1. GdYF6 (P-6): r²SCAN volume magnetization μ0M 0.74 T
2. Ba2Zn2F9 (Pnma): r²SCAN volume magnetization μ0M 0.063 T, spin polarisation at the Fermi level -100 %